Computed values

| Crystal | Space group | Functional | K0 [GPa] |
|---|---|---|---|
| fergusonite LuTaO4 | C2/c | DFT-PBEsol | 173 |
| TiSnS2Se2 | Imm2 | PET-OMAD-S (machine-learned potential) | 37 |
| ordered Cd0.25Hg0.25Zn0.5Se | R3m | Stillinger-Weber (force field) | 60 |
| NaCu2 | Fd-3m | HISS | 53 |
| NbPd2Al | P4/mmm | DFT-HSE06 | 189 |
| KNa2TlCl4 | P2/m | HSE03 | 21 |
| RuRhInSn | F-43m | rev-vdW-DF2 | 170 |
| Au7Zn | Fm-3m | PET-OMAD-S (machine-learned potential) | 157 |
| MnAl5 | P-62m | DFT-PBEsol | 121 |
| Y2ZnSb4 | P-4m2 | PET-OMAD-S (machine-learned potential) | 63 |
| Zn2PdNi | P4/mmm | PET-OMat-S (machine-learned potential) | 142 |
| Pb4CdSe2Te3 | R3m | MACE-MPA-0 (machine-learned potential) | 41 |
| Nb2W2CN3 | P3m1 | DFT-PBEsol | 361 |
| SrMgO2 | P3121 | rigid-ion Morse (force field) | 78 |
| Ta2Nb2AsN3 | Pmm2 | PET-OMat-S (machine-learned potential) | 257 |
| ordered InSeBr0.5I0.5 | Cm | PET-OMat-S+D3(BJ) (machine-learned potential) | 17 |